Simulation summary

Ga7InSe8, 2D slab by GGA-PBEsol → conduction band minimum below the vacuum level 3.95 eV